When chalcopyrite copper aluminum diselenide is calculated with HSE06 with spin-orbit coupling, on the junction's k-mesh, the calculated SOC-included band gap of the junction's host crystal is 2.24 eV.
When ordered MgSe0.5S0.5 (P-4m2) (donors: 5, acceptors: 5, bias: 0.3, share: 32) is calculated with HSE06's form (at 32% exact exchange) with spin-orbit coupling, on the junction's k-mesh, the calculated SOC-included band gap of the junction's host crystal is 4.00 eV.
When Ca3PN (Pm-3m) is calculated with HSE06 with spin-orbit coupling, on the junction's k-mesh, the calculated SOC-included band gap of the junction's host crystal is 1.61 eV.
We ran HSE06 with spin-orbit coupling, on the junction's k-mesh on Rb2CuBr5 (I4mm) and found that its calculated SOC-included band gap of the junction's host crystal is 0.83 eV.